Calculated properties

r2SCAN+rVV10 gives hexagonal NaMo₃Se₃ in P6₃/m a bulk modulus of 47 GPa.